1. YNi2TaO6 (R3): CHGNet 0.3.0 (machine-learned potential) average volume per atom 12 Å³/atom
2. monoclinic GeSe<sub>3</sub> (P2<sub>1</sub>/m), +1.6% biaxial strain in the (001) plane: r2SCAN+rVV10 average volume per atom 25 Å³/atom
3. tetragonal Au<sub>2</sub>SnSb (P4/mmm): rMS-RPBEl average volume per atom 23 Å³/atom
4. tetragonal Zr<sub>4</sub>FeCu<sub>3</sub> (P4/mmm): HSE average volume per atom 18 Å³/atom